Relaxed structures from a DFT study of these cases:
- an O vacancy with added H near the interface of Al2O3 on Ga-terminated GaAs(001)
- an O vacancy near the interface of Al2O3 on Ga-terminated GaAs(001)

They can include metastable forms and reference structures, such as a clean host or a free molecule. Learned potentials proposed many of the starting structures, and made any amorphous part.

A periodic cell (Al56As48Ga56H3O94, charge +3), relaxed in r2SCAN:
257
Lattice="11.3358 0 0 0 11.3358 0 -0.0466 0.1965 31.2178" pbc="T T T"
Ga 8.719 8.72 0.176
Ga 8.246 2.789 0.306
Ga 2.682 8.831 0.258
Ga 0.197 11.28 0.315
Ga 5.784 5.47 0.373
Ga 5.36 0.513 0.506
Ga 3.024 3.062 0.895
As 9.882 4.354 1.416
As 7.077 7.305 1.445
As 1.334 7.187 1.487
As 4.159 10.132 1.713
As 9.953 10.105 1.738
As 1.416 1.509 1.787
As 7.032 1.515 1.905
As 4.457 4.481 2.098
Ga 8.502 5.825 2.909
Ga 11.294 3.04 3.003
Ga 0.034 8.597 3.047
Ga 5.67 8.677 2.989
Ga 2.755 5.919 3.079
Ga 8.526 0.101 3.2
Ga 2.826 0.162 3.227
Ga 5.802 3 3.409
As 9.903 7.208 4.442
As 9.916 1.638 4.5
As 1.383 4.426 4.472
As 4.229 7.323 4.469
As 7.058 10.03 4.527
As 1.386 10.052 4.539
As 4.248 1.577 4.631
As 7.218 4.522 4.593
Ga 11.324 0.191 5.9
Ga 2.802 3.042 5.944
Ga 11.319 5.835 5.9
Ga 5.657 5.901 5.89
Ga 8.507 8.627 5.903
Ga 2.849 8.706 5.939
Ga 5.686 0.152 5.974
Ga 8.563 3.043 5.975
As 7.101 1.622 7.35
As 4.246 4.48 7.321
As 1.412 7.275 7.317
As 9.905 10.106 7.312
As 1.391 1.604 7.351
As 9.945 4.445 7.397
As 7.065 7.275 7.363
As 4.253 10.104 7.385
Ga 2.824 0.2 8.75
Ga 8.514 0.195 8.74
Ga 5.661 3.057 8.726
Ga 2.839 5.897 8.737
Ga 0.002 8.704 8.718
Ga -0.001 3.013 8.787
Ga 8.481 5.852 8.759
Ga 5.681 8.713 8.783
As 4.242 1.638 10.139
As 1.413 4.485 10.142
As 9.903 7.303 10.142
As 9.907 1.59 10.216
As 7.058 4.457 10.205
As 4.232 7.329 10.201
As 1.412 10.11 10.182
As 7.118 10.134 10.19
Ga 5.682 0.244 11.527
Ga 2.808 3.058 11.507
Ga -0.015 5.898 11.527
Ga 0 0.159 11.606
Ga 8.476 3.024 11.599
Ga 5.664 5.938 11.588
Ga 2.828 8.744 11.639
Ga 8.53 8.702 11.591
As 1.394 1.662 12.949
As 4.165 4.518 12.914
As 7.048 1.606 13.035
As 9.918 4.503 12.956
As 1.347 7.3 13.04
As 4.292 10.215 13.006
As 7.097 7.357 13.054
As 9.979 10.026 13.101
Ga 2.91 0.383 14.334
Ga 11.292 3.057 14.337
Ga 5.605 3.176 14.274
Ga 8.491 0.101 14.375
Ga 2.714 5.833 14.376
Ga 8.562 5.922 14.394
Ga 5.71 8.845 14.45
Ga -0.006 8.575 14.633
As 4.265 7.243 15.636
As 9.78 1.653 15.703
As 7.048 4.542 15.678
As 4.188 1.926 15.793
As 1.572 10.262 15.797
As 1.285 4.431 15.884
As 7.168 10.151 16.031
As 9.888 7.075 16.19
H 3.412 7.957 16.642
Ga 0.14 0.513 16.913
Ga 5.867 0.691 16.968
Ga 8.159 2.917 17.036
Ga 5.71 5.978 17.065
Ga 2.555 3.021 17.392
Ga 10.821 5.034 17.445
Ga 8.235 8.331 17.489
Ga 3.057 10.299 17.692
O 1.318 1.706 17.893
O 6.876 1.908 18.016
O 6.639 7.415 18.05
O 9.357 3.893 18.065
H 4.957 5.147 18.129
O 4.635 11.27 18.127
O 10.986 11.154 18.59
O 3.828 9.032 18.878
O 2.927 3.816 19.085
O 0.117 4.537 19.139
O 9.424 8.598 19.225
O 2.086 10.81 19.226
Al 1.02 0.897 19.456
Al 10.762 9.771 19.618
Al 5.082 10.352 19.566
Al 9.952 3.451 19.698
Al 6.067 7.363 19.753
Al 6.732 1.941 19.853
O 6.312 3.793 20.075
O 6.53 11.437 20.091
O 11.035 2.012 20.224
O 8.539 2.105 20.223
Al 4.426 3.772 20.223
Al 1.568 4.605 20.193
Al 2.631 9.401 20.196
O 0.83 8.86 20.326
O 4.923 6.2 20.386
O 7.591 6.646 20.368
O 6.03 9.029 20.406
O 1.749 6.341 20.543
O 4.708 2.04 20.615
Al 8.968 7.655 20.696
O 9.161 4.585 20.881
Al 7.4 4.954 20.873
O 1.944 1.311 21.008
O 3.986 10.589 21.046
Al 9.688 1.089 21.136
O 10.34 10.717 21.054
Al 3.41 6.458 21.227
Al 7.146 10.279 21.281
O 3.193 4.512 21.39
Al 0.702 7.457 21.39
O 3.357 8.245 21.359
Al 3.638 0.971 21.531
O 0.411 4.111 21.648
O 10.333 6.922 21.595
O 8.391 8.978 21.736
Al 0.816 2.353 21.936
O 8.37 0.193 22.156
Al 10.228 4.921 22.321
Al 4.709 9.155 22.259
O 6.848 5.095 22.546
Al 9.494 10.113 22.56
O 10.666 1.569 22.673
O 6.197 10.223 22.808
O 5.866 7.767 22.92
O 2.114 2.797 23.117
O 3.482 6.373 23.072
O 1.086 7.656 23.113
O 3.998 0.708 23.283
O 6.671 2.03 23.263
O 9.106 3.699 23.32
Al 2.963 4.419 23.272
Al 5.412 6.038 23.336
Al 7.328 3.701 23.554
O 10.759 9.591 23.643
O 4.688 4.292 23.656
O 3.635 9.293 23.704
Al 7.584 0.43 23.771
O 10.803 5.67 23.876
Al 6.943 8.869 23.887
Al 10.822 7.472 24.042
Al 2.667 7.756 23.988
Al 9.892 2.32 24.078
Al 5.264 1.492 24.227
O 8.324 10.072 24.183
O 1.534 0.637 24.384
Al 3.063 10.855 24.484
O 9.026 7.701 24.622
Al 0.448 10.645 24.685
Al 1.581 2.553 24.795
O 1.978 4.499 24.834
O 8.758 1.274 24.867
O 11.18 2.975 25.034
O 5.431 6.223 25.071
O 6.441 0.389 25.17
O 6.936 4.127 25.177
O 1.787 9.662 25.23
Al 5.154 4.358 25.426
Al 11.077 4.745 25.39
Al 9.519 9.332 25.418
O 4.729 2.554 25.478
O 6.19 8.934 25.544
O 2.406 7.12 25.673
O 11.138 7.983 25.75
O 10.545 10.765 25.894
O 4.049 11.386 25.885
O 9.521 5.116 26.262
Al 5.994 7.295 26.313
Al 1.407 8.397 26.427
Al 5.677 10.479 26.376
Al 7.823 1.119 26.485
O 2.091 2.247 26.493
Al 2.335 5.428 26.468
Al 9.12 7.053 26.479
Al 3.777 1.7 26.637
O 3.936 4.717 26.623
Al 7.745 4.566 26.732
O 7.477 6.485 26.76
O 0.606 5.158 26.884
O 8.01 2.75 27.038
O 8.913 8.884 27.015
O 4.777 7.229 27.582
Al 10.546 11.043 27.633
O 6.721 11.456 27.591
O 6.149 4.539 27.745
O 4.859 9.823 27.843
O 9.093 0.655 27.873
Al 0.897 2.257 27.874
O 2.177 8.972 27.909
O 9.958 6.887 28.047
O 0.725 0.511 28.071
O 10.713 3.108 28.075
Al 10.447 5.149 28.114
O 4.441 1.656 28.235
Al 4.55 5.518 28.164
O 2.738 5.645 28.432
Al 3.851 8.477 28.45
Al 9.05 2.637 28.472
O 11.062 9.631 28.514
O 8.635 4.509 28.693
Al 9.677 8.517 28.771
Al 4.864 11.279 28.813
Al 1.477 10.338 28.97
O 1.965 2.901 29.126
Al 7.74 11.444 29.244
Al 6.939 4.801 29.293
O 3.072 11.318 29.328
Al 3.225 1.749 29.56
Al 1.79 4.725 29.587
O 0.109 5.312 29.639
O 8.469 9.817 29.688
O 5.454 5.764 29.755
O 8.304 1.867 29.918
O 3.695 8.451 30.143
O 6.073 11.431 30.094
H 10.825 0.918 30.356
O 9.834 7.739 30.495
O 1.244 10.134 30.74
O 4.078 2.038 31.045
O 7.026 4.31 30.965
O 2.344 4.651 31.175
Ga 10.908 6.301 31.165

A periodic cell (Al56As48Ga56H3O94, charge +2, net moment 1 μB), relaxed in r2SCAN:
257
Lattice="11.3358 0 0 0 11.3358 0 -0.0466 0.1965 31.2178" pbc="T T T"
Ga 8.711 8.709 0.167
Ga 2.677 8.824 0.236
Ga 8.241 2.775 0.301
Ga 0.189 11.274 0.298
Ga 5.781 5.456 0.368
Ga 5.355 0.496 0.493
Ga 3.016 3.047 0.885
As 9.868 4.348 1.409
As 7.064 7.297 1.437
As 1.324 7.188 1.476
As 4.144 10.123 1.7
As 9.942 10.102 1.724
As 1.4 1.504 1.776
As 7.017 1.508 1.895
As 4.444 4.472 2.088
Ga 8.486 5.818 2.904
Ga 11.276 3.033 2.996
Ga 0.017 8.592 3.038
Ga 5.651 8.669 2.98
Ga 2.739 5.912 3.067
Ga 8.509 0.095 3.19
Ga 2.806 0.152 3.215
Ga 5.785 2.991 3.402
As 9.88 7.207 4.431
As 9.892 1.636 4.49
As 1.36 4.425 4.458
As 4.204 7.32 4.458
As 1.362 10.049 4.529
As 7.033 10.029 4.511
As 4.224 1.574 4.618
As 7.195 4.519 4.586
Ga 11.295 0.188 5.894
Ga 2.774 3.039 5.932
Ga 11.292 5.832 5.892
Ga 5.627 5.898 5.883
Ga 8.476 8.626 5.889
Ga 2.821 8.701 5.934
Ga 5.658 0.149 5.965
Ga 8.537 3.039 5.971
As 1.357 1.608 7.336
As 7.067 1.622 7.339
As 4.209 4.482 7.308
As 1.376 7.274 7.308
As 7.031 7.281 7.346
As 9.865 10.107 7.296
As 9.915 4.446 7.387
As 4.221 10.106 7.373
Ga 2.785 0.202 8.739
Ga 8.478 0.196 8.738
Ga 5.622 3.059 8.716
Ga 2.8 5.894 8.735
Ga 8.445 5.86 8.745
Ga 11.29 8.703 8.707
Ga 11.301 3.013 8.784
Ga 5.644 8.714 8.779
As 4.197 1.644 10.123
As 1.37 4.485 10.141
As 9.86 7.303 10.134
As 9.868 1.596 10.206
As 7.014 4.473 10.177
As 4.185 7.335 10.188
As 1.352 10.121 10.152
As 7.077 10.136 10.182
Ga 5.633 0.249 11.518
Ga 2.766 3.056 11.512
Ga 11.268 5.894 11.536
Ga 11.291 0.162 11.608
Ga 8.432 3.047 11.575
Ga 5.62 5.944 11.578
Ga 2.75 8.748 11.609
Ga 8.489 8.704 11.594
As 4.123 4.524 12.902
As 7.004 1.639 12.991
As 1.342 1.669 12.956
As 9.86 4.502 12.962
As 1.285 7.313 13.027
As 7.045 7.356 13.04
As 4.192 10.229 12.953
As 9.943 10.029 13.097
Ga 8.43 0.126 14.325
Ga 5.568 3.185 14.27
Ga 2.854 0.388 14.351
Ga 11.236 3.058 14.36
Ga 2.653 5.839 14.356
Ga 8.525 5.947 14.416
Ga 5.604 8.858 14.376
Ga 11.254 8.547 14.666
As 4.211 7.226 15.606
As 9.75 1.619 15.719
As 7.009 4.539 15.678
As 4.126 1.962 15.792
As 1.558 10.243 15.824
As 1.223 4.466 15.886
As 7.021 10.209 15.869
As 9.763 7.14 16.216
H 3.346 7.946 16.599
Ga 5.831 0.73 16.926
Ga 0.129 0.494 16.951
Ga 8.152 2.93 17.036
Ga 5.588 5.906 17.071
Ga 2.515 3.074 17.396
Ga 10.765 5.125 17.45
Ga 7.993 8.461 17.512
Ga 3.084 10.292 17.71
O 1.313 1.725 17.89
O 6.871 1.907 18.005
H 4.784 4.98 18.023
O 6.457 7.3 18.044
O 9.347 3.915 18.066
O 4.672 11.265 18.123
O 11.042 11.156 18.653
O 3.874 9.043 18.901
O 2.902 3.845 19.102
O 0.106 4.598 19.138
O 2.145 10.832 19.244
Al 1.064 0.917 19.462
O 9.87 8.423 19.468
Al 5.139 10.355 19.563
Al 9.969 3.484 19.693
Al 10.924 9.773 19.727
Al 6.747 1.961 19.844
Al 6.075 7.347 19.773
O 6.363 3.822 20.051
O 6.56 11.451 20.109
O 8.566 2.133 20.22
O 11.071 2.055 20.235
Al 4.462 3.856 20.207
Al 1.565 4.645 20.193
Al 2.738 9.445 20.264
O 4.943 6.13 20.387
O 7.63 6.681 20.392
O 6.064 9.025 20.434
O 1 8.963 20.525
O 4.742 2.099 20.604
O 1.769 6.379 20.562
Al 9.054 7.645 20.767
O 9.203 4.628 20.896
Al 7.436 4.978 20.871
O 1.984 1.339 21.009
Al 9.72 1.119 21.135
O 4.048 10.617 21.058
O 10.41 10.771 21.101
Al 3.441 6.462 21.251
Al 7.188 10.281 21.287
O 3.2 4.532 21.408
Al 0.742 7.489 21.437
O 3.496 8.239 21.377
Al 3.686 1.003 21.514
O 0.44 4.141 21.662
O 10.367 6.947 21.828
O 8.429 8.988 21.778
Al 0.843 2.377 21.925
O 8.402 0.214 22.15
Al 4.817 9.132 22.302
Al 10.256 4.919 22.357
O 6.867 5.081 22.546
Al 9.538 10.149 22.559
O 10.701 1.595 22.683
O 6.279 10.21 22.841
O 5.953 7.739 22.946
O 2.128 2.801 23.128
O 3.525 6.377 23.102
O 1.142 7.629 23.154
O 4.027 0.719 23.277
O 6.69 2.024 23.261
O 9.126 3.694 23.326
Al 2.98 4.423 23.281
Al 5.445 6.029 23.353
Al 7.349 3.689 23.55
O 10.79 9.561 23.63
O 4.704 4.28 23.673
O 3.703 9.285 23.727
Al 7.594 0.409 23.762
O 10.814 5.639 23.928
Al 10.793 7.446 23.933
Al 7.127 8.781 23.893
Al 2.705 7.765 24.021
Al 9.911 2.318 24.087
Al 5.288 1.498 24.224
O 8.396 10.114 24.198
O 1.571 0.615 24.384
Al 3.101 10.845 24.466
O 8.938 7.73 24.564
Al 0.483 10.622 24.657
Al 1.596 2.536 24.796
O 8.765 1.284 24.869
O 1.984 4.492 24.852
O 11.198 2.952 25.064
O 5.457 6.206 25.091
O 6.462 0.392 25.178
O 6.961 4.119 25.176
O 1.802 9.61 25.194
Al 5.177 4.349 25.437
Al 11.119 4.725 25.417
Al 9.563 9.325 25.402
O 4.76 2.545 25.491
O 6.266 8.918 25.537
O 2.406 7.103 25.698
O 11.079 7.942 25.699
O 10.599 10.749 25.885
O 4.068 11.373 25.879
O 9.55 5.106 26.281
Al 6.033 7.294 26.312
Al 5.705 10.452 26.349
Al 1.367 8.369 26.404
Al 7.822 1.119 26.473
O 2.111 2.23 26.492
Al 2.354 5.417 26.48
Al 9.16 7.053 26.469
Al 3.796 1.684 26.63
O 3.951 4.701 26.634
Al 7.767 4.565 26.727
O 7.516 6.482 26.764
O 0.632 5.136 26.919
O 8.014 2.746 27.049
O 8.944 8.882 27.002
O 4.799 7.225 27.572
Al 10.558 11.039 27.619
O 6.721 11.448 27.594
O 6.171 4.545 27.739
O 4.868 9.807 27.817
O 9.099 0.641 27.86
Al 0.909 2.252 27.866
O 2.163 8.963 27.876
O 9.989 6.887 28.047
O 0.732 0.508 28.07
O 10.723 3.094 28.085
Al 10.455 5.141 28.122
O 4.461 1.653 28.229
Al 4.569 5.519 28.16
O 2.76 5.647 28.442
Al 3.843 8.47 28.416
Al 9.06 2.626 28.474
O 11.068 9.629 28.509
O 8.654 4.502 28.71
Al 9.685 8.515 28.765
Al 4.893 11.27 28.78
Al 1.489 10.332 28.95
O 1.979 2.894 29.119
Al 7.746 11.433 29.233
Al 6.955 4.801 29.29
O 3.089 11.303 29.299
Al 3.237 1.734 29.543
Al 1.8 4.72 29.581
O 0.117 5.304 29.645
O 5.471 5.767 29.75
O 8.47 9.804 29.678
O 8.31 1.851 29.915
O 3.674 8.446 30.111
O 6.077 11.415 30.087
H 10.813 0.912 30.343
O 9.83 7.73 30.49
O 1.248 10.14 30.723
O 4.071 2.022 31.039
O 7.018 4.293 30.959
O 2.342 4.642 31.173
Ga 10.906 6.293 31.163

A periodic cell (Al56As48Ga56H3O94, charge +1), relaxed in r2SCAN:
257
Lattice="11.3358 0 0 0 11.3358 0 -0.0466 0.1965 31.2178" pbc="T T T"
O 1.821 4.146 0.205
Ga 8.672 8.681 0.204
Ga 8.16 2.74 0.297
Ga 5.767 5.524 0.341
Ga 2.598 8.793 0.264
Ga 0.148 11.245 0.315
Ga 5.269 0.468 0.497
Ga 2.894 2.932 0.968
As 9.82 4.296 1.404
As 1.266 7.15 1.485
As 7.057 7.282 1.489
As 4.105 10.073 1.716
As 9.907 10.082 1.74
As 1.352 1.369 1.884
As 6.961 1.463 1.891
As 4.376 4.464 1.98
Ga 8.48 5.781 2.919
Ga 11.255 3.001 2.995
Ga 11.328 8.574 3.048
Ga 5.634 8.652 3.01
Ga 2.719 5.884 3.053
Ga 8.483 0.084 3.202
Ga 2.805 0.068 3.286
Ga 5.736 3.007 3.337
As 9.879 7.183 4.435
As 9.881 1.616 4.503
As 1.359 4.398 4.45
As 4.195 7.282 4.463
As 7.032 10.012 4.527
As 4.231 1.565 4.6
As 7.168 4.487 4.564
As 1.35 9.983 4.571
Ga 11.312 0.175 5.904
Ga 2.796 3.025 5.927
Ga 11.32 5.831 5.888
Ga 5.646 5.882 5.888
Ga 8.498 8.616 5.897
Ga 5.677 0.161 5.965
Ga 8.534 3.036 5.965
Ga 2.833 8.662 5.963
As 1.4 1.592 7.331
As 7.095 1.619 7.343
As 4.249 4.453 7.308
As 1.405 7.245 7.338
As 7.068 7.265 7.34
As 9.902 10.089 7.305
As 9.942 4.45 7.359
As 4.24 10.108 7.355
Ga 8.53 0.205 8.729
Ga 0.021 3.034 8.745
Ga 5.68 3.059 8.742
Ga 2.862 5.871 8.741
Ga 8.515 5.874 8.749
Ga 0.013 8.713 8.738
Ga 5.679 8.72 8.743
Ga 2.844 0.209 8.761
As 1.44 4.461 10.132
As 7.106 10.147 10.129
As 4.27 1.646 10.158
As 9.945 1.627 10.153
As 7.108 4.479 10.174
As 4.266 7.321 10.152
As 9.927 7.31 10.159
As 1.434 10.128 10.179
Ga 5.727 0.242 11.545
Ga 0.064 5.913 11.535
Ga 0.044 0.252 11.582
Ga 2.85 3.076 11.551
Ga 8.555 3.066 11.566
Ga 5.729 5.968 11.563
Ga 2.857 8.714 11.604
Ga 8.51 8.755 11.552
As 4.242 4.579 12.888
As 1.461 1.679 13.004
As 7.141 1.66 12.976
As 10.012 4.5 12.955
As 1.433 7.291 13.026
As 7.123 7.397 13.03
As 4.331 10.156 12.954
As 9.939 10.161 12.958
Ga 5.668 3.178 14.209
Ga 2.947 0.251 14.336
Ga 8.655 5.984 14.324
Ga 8.571 0.234 14.394
Ga 0.116 3.177 14.431
Ga -0.016 8.749 14.379
Ga 2.91 5.906 14.457
Ga 5.681 8.807 14.496
As 7.096 4.617 15.549
As 4.318 1.793 15.649
As 1.523 10.117 15.693
As 10.014 1.703 15.794
As 10.033 7.302 15.923
As 4.195 7.427 15.904
As 7.17 10.25 15.899
As 1.571 4.456 15.972
Ga 8.329 3.073 16.86
Ga 0.362 0.426 16.981
Ga 5.858 6.086 17.034
Ga 5.889 0.654 17.053
Ga 0.72 6.427 17.184
Ga 8.41 8.597 17.224
Ga 2.918 2.82 17.385
Ga 2.36 8.466 17.389
O 6.913 7.583 17.699
O 7.154 1.874 17.777
O 1.788 1.314 17.944
O 4.714 0.403 18.418
H 5.597 5.385 18.386
O 8.753 3.799 18.479
O 0.202 10.764 18.676
O 3.57 3.768 18.772
O 0.005 5.402 18.921
O 2.706 9.756 18.916
O 9.017 8.99 18.966
Al 1.87 11.344 19.176
H 10.926 6.209 19.27
O 4.482 7.669 19.277
Al 6.26 7.799 19.311
Al 7.542 2.381 19.444
Al 10.529 9.659 19.581
Al 9.942 3.786 19.752
Al 4.177 9.451 19.913
Al 5.106 0.881 20.001
O 6.06 9.461 19.975
O 9.192 2.111 20.149
O 6.445 3.646 20.131
O 6.845 0.765 20.262
O 0.306 3.283 20.259
Al 4.43 3.892 20.309
Al 1.29 4.883 20.321
O 7.463 6.853 20.27
O 10.837 8.049 20.349
O 1.981 6.65 20.375
Al 8.959 7.752 20.745
O 1.762 0.833 20.817
Al 7.136 5.157 20.838
Al 3.711 6.876 20.76
O 9.021 4.811 20.914
O 4.099 11.034 20.878
O 4.363 2.185 20.957
O 5.007 5.612 20.99
O 10.352 10.662 21.045
Al 7.025 10.481 21.084
O 2.748 4.305 21.178
Al 9.697 0.939 21.257
Al 0.614 7.147 21.426
O 3.845 8.541 21.448
Al 0.89 2.212 21.533
O 8.245 9.18 21.519
O 0.181 5.42 21.649
Al 3.285 1.056 21.83
O 8.464 0.258 22.286
O 9.635 7.087 22.337
O 10.745 1.716 22.455
Al 9.866 5.244 22.471
Al 9.373 10.03 22.542
O 6.902 5.14 22.616
Al 4.903 9.177 22.698
O 6.155 10.475 22.684
O 2.088 2.519 22.818
O 3.386 6.376 22.88
Al 2.894 4.433 22.957
O 6.015 7.788 23.018
Al 5.291 5.97 23.061
O 0.977 7.705 23.061
O 6.563 1.97 23.311
O 8.989 3.684 23.337
O 3.856 0.559 23.447
O 4.58 4.216 23.449
Al 7.198 3.655 23.535
Al 7.432 0.292 23.737
O 10.619 9.555 23.662
Al 9.81 2.259 23.935
Al 10.636 7.453 23.925
Al 2.588 7.649 23.859
O 3.615 9.187 23.93
O 10.642 5.661 24.086
Al 7.202 8.446 24.172
O 8.221 9.946 24.195
Al 5.181 1.409 24.255
O 1.397 0.569 24.367
O 2.009 4.296 24.532
Al 1.499 2.45 24.613
Al 2.945 10.757 24.626
Al 0.309 10.587 24.704
O 8.693 1.204 24.807
O 8.708 7.625 24.806
O 11.095 2.91 24.924
O 5.227 6.169 24.896
O 6.354 0.311 25.209
O 6.711 4.057 25.167
Al 4.912 4.338 25.246
O 1.646 9.656 25.309
O 4.537 2.526 25.407
Al 10.764 4.612 25.452
O 2.213 7.018 25.526
Al 9.462 9.245 25.517
O 6.121 8.807 25.607
O 10.959 8.005 25.682
O 10.418 10.719 25.93
O 3.956 11.322 25.991
Al 2.18 5.277 26.056
Al 5.728 7.154 26.25
Al 7.753 1.04 26.444
O 1.97 2.224 26.4
O 9.297 5.01 26.369
Al 1.266 8.295 26.369
Al 5.612 10.372 26.407
Al 3.655 1.675 26.628
O 3.763 4.735 26.568
Al 8.848 6.966 26.584
Al 7.49 4.434 26.724
O 0.555 5.04 26.753
O 7.21 6.355 26.787
O 7.882 2.67 27.035
O 8.778 8.812 27.099
O 4.546 7.114 27.533
O 6.648 11.373 27.604
Al 10.463 11.008 27.658
Al 0.809 2.208 27.807
O 9.008 0.615 27.875
O 5.996 4.376 27.857
O 2.052 8.842 27.879
O 4.785 9.716 27.868
O 0.655 0.454 28.037
O 10.608 3.051 28.02
O 9.818 6.805 28.063
O 4.327 1.608 28.226
Al 10.3 5.058 28.155
Al 4.463 5.414 28.22
Al 8.945 2.558 28.464
Al 3.733 8.389 28.451
O 10.966 9.581 28.522
O 8.563 4.404 28.783
Al 9.585 8.465 28.803
Al 4.773 11.214 28.783
O 2.887 5.366 28.907
Al 1.395 10.254 28.944
O 1.824 2.769 29.134
Al 6.886 4.773 29.329
O 2.986 11.227 29.293
Al 7.641 11.388 29.255
Al 3.113 1.659 29.55
O 0.035 5.269 29.596
Al 1.668 4.538 29.744
O 5.582 5.936 29.724
O 8.394 9.78 29.725
O 8.218 1.792 29.923
O 3.589 8.412 30.141
O 5.965 11.385 30.082
H 10.797 0.918 30.367
O 9.772 7.689 30.506
O 1.165 10.086 30.723
O 3.948 1.962 31.044
O 6.898 4.235 30.988
Ga 10.857 6.228 31.164
